DFT results

When an unsupported (100) nanosheet comprising 6 cationic layers of orthorhombic Pca21-ZrO2 (P ∥ c, 2 HCl(ads) per face, 26 Å² cell) is calculated with HSE06 on r2SCAN+rVV10 geometries (remark: not checked against measurements; sensitive to the arrangement of H; the k-mesh can miss a band edge), the ionisation potential averaged over the two faces is 8.61 eV, the depth of the conduction band minimum below the vacuum level, averaged over both faces is 4.06 eV and the calculated band gap (counting any surface states) is 4.55 eV. When an m-Hf0.5Zr0.5O2 (-101) slab in vacuum (P21/c, 8 cation layers) (alternating planes of hafnium and zirconium, uptake of 1 NH3 per 35 Å² cell on each face) is calculated with r2SCAN+rVV10 (remark: the same calculation in HSE06 missed its lab check; sensitive to the arrangement of H; the k-mesh can miss a band edge), the depth of the bulk valence band maximum below the average of the two surface vacuum levels is 4.48 eV. When a free-standing (100) film of 6 cation layers cut from antipolar orthorhombic (Pbca) HfO2 (indexed on a 10.0 × 5.2 × 5.0 Å cell, with 2 × (O replaced by 2 F) on each face per 26 Å² cell) is calculated with r2SCAN+rVV10 (remark: the same calculation in HSE06 missed its lab check; the k-mesh can miss a band edge), the depth of the bulk valence band maximum below the average of the two surface vacuum levels is 7.89 eV.